Computed values

| crystal | symmetry | case | theory | r2SCAN rms vibrational amplitude of Pd per Cartesian direction at 0 K [Å] | r2SCAN rms vibrational amplitude of Pd per Cartesian direction at 298 K [Å] |
|---|---|---|---|---|---|
| hexagonal Ti3PdC2 | P6_3/mmc | element: Pd, at: M | r2SCAN, harmonic | 0.0408 | 0.091 |